First-principles data

We ran HSE06 on a rhodium interstitial defect (Rh_i) in corundum (Al2O3) (charge +1, spin 1, about S6 symmetry, nucleus: Rh with 6 O at 2.15 Å and 2 Al at 2.24 Å, part of the defect and with the most spin) (remark: transition-metal guests' couplings missed their lab check; the orbital term is left out, and may be large) and found that its principal ¹⁰³Rh hyperfine value (smallest in size) is 68.5 MHz, its principal ¹⁰³Rh hyperfine value (middle in size) is 68.5 MHz, its principal ¹⁰³Rh hyperfine value (largest in size) is 77.7 MHz and its core-polarization part of the isotropic ¹⁰³Rh hyperfine coupling is 15.9 MHz.